DFT (LDA) gives Heusler FeCo2Ge [Fm-3m] (at 7.5 GPa) (remark: doubtful) a N(E) within ~0.2 eV of EF of 0.994 states/eV per atom and a spin polarization around the Fermi energy of -58.64 %.